DFT results

| Crystal | Symmetry | Method | Result |
|---|---|---|---|
| TiPd<sub>4</sub>Au<sub>4</sub> | I4/mmm | r²SCAN | field gradient Vzz (Au) 7.39 ×10²¹ V/m²; field gradient's asymmetry (Au) 0.44; quadrupole coupling size (Au) 97.7 MHz; highest NQR line (Au) 50.4 MHz |
| Au<sub>2</sub>SnTe<sub>3</sub> | Imm2 | r²SCAN+rVV10 | field gradient Vzz (Au) -6.70 ×10²¹ V/m²; field gradient's asymmetry (Au) 0.84; quadrupole coupling size (Au) 88.6 MHz; highest NQR line (Au) 49.2 MHz |
| HgZnSe<sub>2</sub> | R3m | r²SCAN+rVV10 | field gradient Vzz (Hg) -4.41 ×10²¹ V/m²; field gradient's asymmetry (Hg) 0.00; quadrupole coupling size (Hg) 41.3 MHz; highest NQR line (Hg) 20.7 MHz |
| CuAuNb₂S₄ | #164 | r²SCAN | field gradient Vzz (Au) -40.7 ×10²¹ V/m²; field gradient's asymmetry (Au) 0.00 |